Simulation summary

When cubic perovskite SrCsF3 (100) (SrF2-terminated, with CsF beneath, from the bulk band edges) is calculated with r²SCAN, the ionization potential is 6.65 eV.
When MoO3 (010) (Cmcm, no. 63) (terminated by 2 O, with Mo beneath, from the bulk band edges) is calculated with HSE06, the ionization potential is 9.04 eV. In the lab, MoO3 (Pnma) shows an ionisation energy of 9.5 eV.
We ran HSE06 on CoP2 (001) (P21/c, no. 14) (P-terminated, with P and Co beneath, from the bulk band edges) and found that its ionization potential is 5.58 eV.
When AlSr2BaO4F (112) (I4/mcm, no. 140) (terminated by half a plane of Ba2Sr2O2, with 2 O beneath, from the bulk band edges) is calculated with r²SCAN, the ionization potential is 2.88 eV.
We ran r2SCAN+rVV10 on AgRb2Cl3 (101) (Pnma, no. 62) (Rb-terminated, with Cl, Cl and Cl beneath, from the bulk band edges) and found that its ionization potential is 4.86 eV.
When schafarzikite-type MnSb2O4 (210) (terminated by 2 O (out of SbO2), with Sb (out of SbO2), Sb (out of SbO), O, O (out of SbO) and 2 Mn beneath, from the bulk band edges) is calculated with r2SCAN+U, the ionization potential is 5.66 eV.
We ran HSE06 on the (100) surface of SrCuSF (P4/nmm) (ending in SrCuSF over SrCuSF, from the bulk band edges) and found that its ionization potential is 4.14 eV.
When CuZnO3H3Cl (001) (P21/m, no. 11) (Cl-terminated, with 3 H beneath, from the bulk band edges) is calculated with HSE06, the ionization potential is 6.72 eV.
We ran HSE06 on the (331) surface of BiAlO4 (Cmmm) (ending in O over BiAlO2, from the bulk band edges) and found that its ionization potential is 8.66 eV.
We ran r2SCAN+U on the (0001) surface of BaMnIrO6 (P312) (ending in half a plane of Ba over 3 O, from the bulk band edges) and found that its ionization potential is 3.05 eV.
When Fe2CsSe3 (130) (Cmcm, no. 63) (Se-terminated, with Se beneath, from the bulk band edges) is calculated with r2SCAN+rVV10, the ionization potential is 5.28 eV.
When the (010) surface of CuSO4 (Pnma) (ending in half a plane of Cu over O, from the bulk band edges) is calculated with r²SCAN, the ionization potential is 7.70 eV.